{"compound": "WMoTe4", "system": "sheet, +1% uniaxial strain along a shortest lattice vector", "method": "MACE-MPA-0 (machine-learned potential)", "energy relative to the unstrained cell [meV/atom]": 0.640, "uniaxial stress, positive in tension [N/m]": 0.551}
{"compound": "Pb3ZrTi2O9", "space_group": "Pm", "system": "+1.5% shear strain between [100] and [010]", "method": "MACE-MPA-0 (machine-learned potential)", "energy relative to the unstrained cell [meV/atom]": 0.519, "shear stress [GPa]": 0.755}
{"compound": "MnFe5Ni6", "space_group": "P4/mmm", "system": "-2% biaxial strain in the (001) plane", "method": "DFT (PBEsol)", "remark": "doubtful", "energy relative to the unstrained cell [meV/atom]": 9.524}
{"compound": "MnCoNi2", "space_group": "Pmmm", "system": "-3.6% uniaxial strain along [100]", "method": "PET-OMat-S (machine-learned potential)", "energy relative to the unstrained cell [meV/atom]": 7.365, "uniaxial stress, positive in tension [GPa]": -5.417}
{"compound": "Ga2NAs", "space_group": "P-4m2", "system": "+2.25% shear strain between [100] and [001]", "method": "DFT (PBEsol)", "energy relative to the unstrained cell [meV/atom]": 1.770, "shear stress [GPa]": 1.547}
{"compound": "Zn2As2O7", "space_group": "C2/m", "system": "+0.5% biaxial strain in the (100) plane", "method": "DFT (PBE)", "energy relative to the unstrained cell [meV/atom]": 0.277, "mean in-plane stress, positive in tension [GPa]": 0.900}
{"compound": "Hg4ZnSe5", "space_group": "R3m", "system": "-0.5% biaxial strain in the (0001) plane", "method": "BLYP", "energy relative to the unstrained cell [meV/atom]": 0.494, "mean in-plane stress, positive in tension [GPa]": -0.456}
{"compound": "LaZnSn", "space_group": "Ima2", "system": "+1.6% uniaxial strain along [010], other dimensions held", "method": "PET-MAD-S 1.6 (machine-learned potential)", "remark": "doubtful: it relaxed to a cell whose proportions differ from the given one's by over 8%", "energy relative to the unstrained cell [meV/atom]": 2.385, "uniaxial stress, positive in tension [GPa]": 1.791}